When the reaction Hf(NMe2)4 → Hf(NMe2)3* + NMe2* (Hf(NMe2)4 = tetrakis(dimethylamido)hafnium) at a full inhibitor layer of 3-hexyne (bound by hexyne → C6H9* + ½ H2; 3.2 per nm²), less one molecule per cell, on bare cubic TaN(100), distorted (1.54 nm² cell, gas at 10 Pa) is calculated with transition-state theory on rev-vdW-DF2//r²SCAN+rVV10 (remark: not checked against measurements; from a constrained structure, not a true saddle; its electronic state is in doubt; the ideal slab's distortion is peculiar to this cell; the product can fall back, so it assumes a further step that takes 1 s; with estimated vibrations), the log10 of the net rate per site in s⁻¹, ignoring competing reactions (150 °C) is -24.3, the log10 of the net rate per site in s⁻¹, ignoring competing reactions (250 °C) is -23.9 and the log10 of the net rate per site in s⁻¹, ignoring competing reactions (350 °C) is -23.6.

We ran transition-state theory on r²SCAN+rVV10 on the reaction C8H18O3P* + H* → C8H18 + HO3P* at a full inhibitor layer of octylphosphonic acid (bound by OctPO3H2 + NH2* → PC8H18O3* + NH3; 4.3 per nm²) on amorphous Si₃N₄, surface groups: 4.3 NH₂/nm² + 4.3 NH/nm² (lateral cell area: 1.16 nm²) (remark: this method missed its lab check on layers' densities and losses; its edge-sharing tetrahedra may be unusually reactive; one patch of a glass that a learned potential made; the slab has a lower form) and found that its Arrhenius activation energy of the forward reaction (250 °C) is 2.77 eV, its log10 of the prefactor of the forward reaction in s⁻¹ (250 °C) is 13.7 and its log10 of the rate constant of the forward reaction in s⁻¹ (250 °C) is -13.0.

When the reaction [C8H17O3P]H* + MoO2Cl2 → [C8H17O3P]MoOCl2(OH)* at a full inhibitor layer of octylphosphonic acid (bound by OctPO3H2 → PC8H18O3* + ½ H2; 5.0 per nm²), less one molecule per cell, on clean TiN(100) surface (lateral cell area: 1.78 nm²) is calculated with r²SCAN+rVV10 (remark: its electronic state is in doubt), the reacting H-O distance at the transition state (shorter of two) is 1.11 Å, the reacting H-O distance at the transition state (longer of two) is 1.38 Å and the reacting Mo-O distance at the transition state is 2.18 Å.

We ran transition-state theory on r²SCAN+rVV10 on the reaction Ru(EtCp)2 → C14H17Ru* + H* (by C-H scission; Ru(EtCp)2 = bis(ethylcyclopentadienyl)ruthenium) at a full inhibitor layer of (dimethylamino)trimethylsilane (bound by SiMe3(NMe2) → SiC5H14N* + ½ H2; 1.9 per nm²) on bare Cu(110) (1.08 nm² cell, gas at 10 Pa) (remark: not checked against measurements; with estimated vibrations) and found that its Arrhenius activation energy of the reaction from the adsorbed state (250 °C) is 1.72 eV, its log10 of the prefactor of the reaction from the adsorbed state in s⁻¹ (250 °C) is 13.6, its log10 of the rate constant of the reaction from the adsorbed state in s⁻¹ (250 °C) is -3.0, its log10 of the reverse rate constant in s⁻¹ (250 °C) is 3.1 and its log10 of the reaction probability per collision (250 °C) is -14.2.

We ran r²SCAN+rVV10 on the reaction HfCl4 → HfCl3* + Cl* at a full inhibitor layer of aniline (bound by aniline → C6H6N* + ½ H2; 2.7 per nm²) on bare tungsten(110) (lateral cell area: 1.48 nm²) (remark: not checked against measurements; from a constrained structure, not a true saddle; the top may be a constrained point on the way into the layer) and found that its transition-state energy (relative to the separated reactants) is -0.68 eV and its shift of the transition-state energy by the inhibitor (inhibited less uninhibited surface, each at its best site) is 2.34 eV.

We ran transition-state theory on ωB97M-V//r²SCAN+rVV10 on HfCl4 adsorbed on a full inhibitor layer of aniline (bound by aniline + OH* → C6H6N* + H2O; 3.3 per nm²) on hydroxylated h-La₂O₃(0001) with 10.0 OH nm⁻² (lateral cell area: 1.20 nm²) (remark: not checked against measurements; the slab has a lower form; the surface has many forms, and lower ones may exist; with estimated vibrations) and found that its Arrhenius activation energy of molecular desorption (250 °C) is 0.91 eV, its log10 of the rate constant of molecular desorption in s⁻¹ (150 °C) is 8.4, its log10 of the rate constant of molecular desorption in s⁻¹ (250 °C) is 10.5 and its log10 of the rate constant of molecular desorption in s⁻¹ (350 °C) is 11.9.

We ran transition-state theory on rev-vdW-DF2//r²SCAN+rVV10 on the reaction [C6H5S]* + Ru(tmm)(CO)3 → [C6H5S]Ru(tmm)(CO)2* + CO (Ru(tmm)(CO)3 = tricarbonyl(trimethylenemethane)ruthenium) at a full inhibitor layer of benzenethiol (bound by PhSH → C6H5S* + ½ H2; 1.9 per nm²) on bare ruthenium(0001) (10 Pa gas pressure, 1.57 nm² cell) (remark: not checked against measurements; from a constrained structure, not a true saddle; with estimated vibrations) and found that its log10 of the rate constant of the reaction from the adsorbed state in s⁻¹ (250 °C) is 2.3.

When the reaction Ru(dmbd)(CO)3 → RuC9H10O3* (in which its C bonds to the surface's O; Ru(dmbd)(CO)3 = tricarbonyl(2,3-dimethylbutadiene)ruthenium) on HfO₂ (amorphous, bare surface) (lateral cell area: 1.19 nm²) is calculated with rev-vdW-DF2//r²SCAN+rVV10 (remark: r2SCAN+rVV10 missed its lab check on barriers; one patch of a glass that a learned potential made), the activation barrier (from the adsorbed state) is 0.57 eV and the transition-state energy (relative to the separated reactants) is -0.46 eV.

When the reaction Mo(NtBu)2(NMe2)* + H2 → MoH(NtBu)2* + HNMe2 on amorphous Ta2O5 with 4.7 OH per nm², carrying the product of O-H* + Mo(NtBu)2(NMe2)2 → O-Mo(NtBu)2(NMe2)* + HNMe2 (1.27 nm² cell, gas at 10 Pa) is calculated with transition-state theory on r²SCAN+rVV10 (remark: not checked against measurements; one patch of a glass that a learned potential made; the reference surface relaxed to a lower form; the slab has a lower form), the Arrhenius activation energy of the reaction from the adsorbed state (250 °C) is 1.09 eV, the log10 of the prefactor of the reaction from the adsorbed state in s⁻¹ (250 °C) is 10.1, the log10 of the rate constant of the reaction from the adsorbed state in s⁻¹ (250 °C) is -0.4, the log10 of the reverse rate constant in s⁻¹ (250 °C) is 0.7, the Arrhenius activation energy of desorption of the gaseous product (250 °C) is 1.17 eV and the log10 of the prefactor of desorption of the gaseous product in s⁻¹ (250 °C) is 17.5.

We ran HSE06-D3(BJ)//r²SCAN+rVV10 on the reaction Ru(tmm)(CO)3 → Ru(tmm)(CO)2* + CO (Ru(tmm)(CO)3 = tricarbonyl(trimethylenemethane)ruthenium) at a full inhibitor layer of ethanol (bound by EtOH + OH* → C2H5O* + H2O; 4.5 per nm²) on hydroxylated monoclinic ZrO₂ (-111) surface with a bridging OH density of 4.5 nm⁻² (lateral cell area: 1.33 nm²) (remark: not checked against measurements; other bonds change too) and found that its reaction energy (from the separated reactants to the adsorbed products) is 2.48 eV and its reaction energy (from the separated reactants to the separated products) is 1.48 eV.

When the reaction Ru(tmm)(CO)3 → Ru(tmm)(CO)2* + CO (Ru(tmm)(CO)3 = tricarbonyl(trimethylenemethane)ruthenium) at a full inhibitor layer of butanethiol (bound by BuSH + OH* → C4H9S* + H2O; 4.1 per nm²), less one molecule per cell, on amorphous MoO3 with 4.1 OH per nm² (a model of molybdenum's native oxide) (1.46 nm² cell, gas at 10 Pa) is calculated with transition-state theory on rev-vdW-DF2//r²SCAN+rVV10 (remark: not checked against measurements; from a constrained structure, not a true saddle; one patch of a glass that a learned potential made; with estimated vibrations), the log10 of the net rate per site in s⁻¹, ignoring competing reactions (150 °C) is -19.2, the log10 of the net rate per site in s⁻¹, ignoring competing reactions (250 °C) is -15.5 and the log10 of the net rate per site in s⁻¹, ignoring competing reactions (350 °C) is -12.9.

When bis(acetylacetonato)dioxomolybdenum adsorbed on a full inhibitor layer of aniline (bound by aniline + OH* → C6H6N* + H2O; 4.5 per nm²), less one molecule per cell, on OH-terminated amorphous Al₂O₃ (7.2 OH nm⁻²) (10 Pa gas pressure, 1.11 nm² cell) is calculated with transition-state theory on HSE06-D3(BJ)//r²SCAN+rVV10 (remark: not checked against measurements; crowded by its periodic images; one patch of a glass that a learned potential made; the slab has a lower form; with estimated vibrations), the log10 of the equilibrium fractional coverage by the intact molecule, ignoring reactions (250 °C) is -6.4.

We ran transition-state theory on ωB97M-V//r²SCAN+rVV10 on the reaction RuH(chd)(CO)2* + H2 → RuH(chd)(CO)(H2)* + CO on Si(100)-(2×1), with one H on each dimer atom, carrying the product of Ru(chd)(CO)3 → Ru(chd)(CO)2* + CO (1.18 nm² cell, gas at 10 Pa) (remark: not checked against measurements; an unconfirmed saddle; other bonds change too; the saddle may be that of another motion; with estimated vibrations) and found that its Arrhenius activation energy of the reaction from the adsorbed state (250 °C) is 1.53 eV, its log10 of the rate constant of the reaction from the adsorbed state in s⁻¹ (250 °C) is -4.9, its log10 of the reverse rate constant in s⁻¹ (250 °C) is 8.8 and its log10 of the reaction probability per collision (250 °C) is -17.4.

When tricarbonyl(trimethylenemethane)ruthenium adsorbed on a full inhibitor layer of phenol (bound by phenol + OH* → C6H5O* + H2O; 4.1 per nm²) on OH-terminated amorphous SiO₂ (4.1 OH nm⁻²) (lateral cell area: 1.45 nm²) is calculated with ωB97M-V//r²SCAN+rVV10 (remark: not checked against measurements; one patch of a glass that a learned potential made; the slab has a lower form), the molecular adsorption energy (negative if bound) is -0.64 eV.

When the reaction N-H* + Hf(MeCp)2Me(OMe) → N-Hf(MeCp)2Me* + MeOH (Hf(MeCp)2Me(OMe) = methoxo(methyl)bis(methylcyclopentadienyl)hafnium) on amorphous Si₂N₂O functionalized with NH₂ at 1.7/nm², OH at 3.4/nm² and NH at 3.4/nm² (10 Pa gas pressure, 1.18 nm² cell) is calculated with transition-state theory on ωB97M-V//r²SCAN+rVV10 (remark: r2SCAN+rVV10 missed its lab check on sticking probabilities; its edge-sharing tetrahedra may be unusually reactive; one patch of a glass that a learned potential made; the slab has a lower form; with estimated vibrations), the log10 of the net rate per site in s⁻¹, ignoring competing reactions (150 °C) is -5.9, the log10 of the net rate per site in s⁻¹, ignoring competing reactions (250 °C) is -5.5, the log10 of the net rate per site in s⁻¹, ignoring competing reactions (350 °C) is -5.2 and the log10 of the net rate per site in s⁻¹, ignoring competing reactions (450 °C) is -5.0.

We ran HSE06-D3(BJ)//r²SCAN+rVV10 on the reaction Ru(PhEt)* + H2 → RuH(PhEt·H)* on amorphous WO3 with 4.1 OH per nm² (a model of tungsten's native oxide), carrying the product of Ru(PhEt)(Et-chd) → Ru(PhEt)* + Et-chd (lateral cell area: 1.46 nm²) (remark: not checked against measurements; its electronic state is in doubt; one patch of a glass that a learned potential made; the precursor's own reaction is doubtful) and found that its reaction energy (from the separated reactants to the adsorbed products) is 0.19 eV.